DFT results

lonsdaleite (C) by DFT (LDA) -> theoretical bandgap 3.12 eV [lab value: C (phase not stated): band gap 5.5 eV (indirect)]
Mg1 P2 Sr2 in #36 by EV93 -> theoretical bandgap 1.60 eV
La2 Ni1 Pt1 Zn1 in #8 by DFT-HSE06 -> theoretical bandgap 0.00 eV
Au2 Cs3 P2 Rb1 in #6 by r2SCAN0 -> theoretical bandgap 2.15 eV
C1 Ge3 Pb4 in #115 by HSEsol+SOC -> theoretical bandgap 0.00 eV
Nb1 O6 Sc1 Sr2 in #225 by RS-DDH -> theoretical bandgap 4.86 eV
As2 B2 Ga1 N1 in #156 by AM05 (remark: doubtful: so small a gap may close between the k-points) -> theoretical bandgap 0.04 eV
B1 P1 in #42 by DFT-HSE06 -> theoretical bandgap 0.58 eV [lab value: B1 P1 (F-43m): band gap 2.0 eV (298 K)]
P1 Rb1 Zn1 in #129 by DFT-HSE06 -> theoretical bandgap 0.83 eV
CaGeTeSe in P2/m by DFT-HSE06 -> theoretical bandgap 1.90 eV
Be1 K3 Rb1 Sb2 in #160 by r2SCAN+D3(BJ) -> theoretical bandgap 1.55 eV
In2Ga2AsSb3 in Cm, at 3 GPa by DD-RSH-CAM -> theoretical bandgap 0.70 eV
Al1 S1 in #166, on the lattice of GaS by rev-vdW-DF2 -> theoretical bandgap 1.24 eV
Ag1 Cd1 Ga1 S1 Se2 in #1 by DFT-HSE06 -> theoretical bandgap 1.12 eV
Al2 O5 Zr1 in #63, +0.5% biaxial strain in the (001) plane by GW (G0W0 from r2SCAN) -> theoretical bandgap 7.14 eV
B1 Ge2 P1 in #122 by DFT (LDA) -> theoretical bandgap 0.37 eV
HfTiTe4 in Imm2 by HSE12 (remark: doubtful: the cell's symmetry or starting geometry may have kept it from a lower structure) -> theoretical bandgap 0.00 eV
L10 AuCu in P4/mmm by optB88-vdW -> theoretical bandgap 0.00 eV
TaMoSSe3 in P3m1 by rev-vdW-DF2 -> theoretical bandgap 0.00 eV
Ga2 La2 O2 S1 Se3 in #26 by DFT-HSE06 -> theoretical bandgap 2.72 eV
Ge1 O4 Si1 in #14 by PBEsol0+SOC -> theoretical bandgap 5.91 eV
Ca1 Sn1 Te2 in #123 by DFT-HSE06 -> theoretical bandgap 0.65 eV
NaAlSe2 in C2/c, +1.6% biaxial strain in the (001) plane, other dimensions held by HISS -> theoretical bandgap 4.02 eV
Bi1 Cl1 S2 Sr1 in #12 by DFT-PBEsol -> theoretical bandgap 1.86 eV